PET-OMAD-S (machine-learned potential) predicts that B2 AlRh (#221) (at a pressure of 1.5 GPa) has a volume of 13.0 Å³ per atom.
r2SCAN predicts that CuAu-I Ga0.5Al0.5As (uniaxially strained by -3.6% along [001], zero transverse strain) has a computed smallest direct gap of 1.572 eV.